We ran r2SCAN meta-GGA on Hf6Pd7Ga16 in No. 225 and found that its occupation n_5d per Hf atom is 3.1, its occupied Hf 5d band center relative to the Fermi level is -2.35 eV, its occupation n_4d per Pd atom is 9.2, its occupied Pd 4d band center relative to the Fermi level is -4.35 eV, its occupation n_4s per Ga atom is 1.0 and its occupied Ga 4s band center relative to the Fermi level is -7.34 eV.
We ran r2SCAN meta-GGA on RbSn in No. 142 and found that its EFG Vzz (Sn) is -4.77 ×10²¹ V/m² and its ηQ(Sn) is 0.73.
We ran r2SCAN meta-GGA on ScV2Pd9 in No. 123 and found that its crystallographic density Dx is 10.2 g/cm³.
When Ba6PdS5 in No. 12 is calculated with r2SCAN+rVV10, the Pugh ratio (K/G) is 1.77, the longitudinal speed of sound is 4.09 km s⁻¹, the transverse speed of sound is 2.32 km s⁻¹, the Debye sound velocity vD is 2.58 km s⁻¹, the Debye temperature θD is 240 K and the glass limit of κ_lat is 0.47 W m-1 K-1.
When Fr3PbHg2F9 in No. 164 is calculated with r2SCAN shifted to the HSE06 gap, the static refractive index n(0) is 1.74, the ε_inf is 3.03, the refractive index at 589 nm is 1.78, the static electronic birefringence is 0.007, the Δn at 589 nm is 0.010 and the Abbe number is 23.
We ran r2SCAN meta-GGA on C40 vanadium disilicide in No. 181 and found that its intensity reflection coefficient at 450 nm is 44 %, its intensity reflection coefficient at 550 nm is 50 %, its intensity reflection coefficient at 633 nm is 51 % and its intensity reflection coefficient at 650 nm is 52 %.
When La4NiGa in P21/m is calculated with r2SCAN meta-GGA, the average QTAIM atomic volume of La is 29.2 Å^3, the average QTAIM atomic volume of Ni is 26.6 Å^3 and the average QTAIM atomic volume of Ga is 36.5 Å^3.
When CaMgF4 in C2/c is calculated with r2SCAN shifted to the HSE06 gap, the static refractive index n(0) is 1.42, the ε_inf is 2.03, the refractive index at 589 nm is 1.43, the static electronic birefringence is 0.012, the Δn at 589 nm is 0.012 and the Abbe number is 110.
We ran r2SCAN meta-GGA on TaNb6W in No. 123 and found that its compression modulus is 192 GPa.
We ran r2SCAN meta-GGA on Sr6SnGe2 in No. 71 and found that its mean atoms-in-molecules (AIM) charge on Sr is 1.19 e, its mean atoms-in-molecules (AIM) charge on Sn is -2.31 e and its mean atoms-in-molecules (AIM) charge on Ge is -2.03 e.
We ran r2SCAN+rVV10 on BaAu4Bi4 in No. 137 and found that its resistivity × MFP, worst axis is 34.6 ×10⁻¹⁶ Ω m².
When Mg3IrH5 in C2 is calculated with r2SCAN shifted to the HSE06 gap, the static refractive index n(0) is 2.68, the ε_inf is 7.17, the refractive index at 589 nm is 3.14, the static electronic birefringence is 0.624, the Δn at 589 nm is 1.142 and the E_onset (direct absorption, α = 1/μm) is 1.80 eV.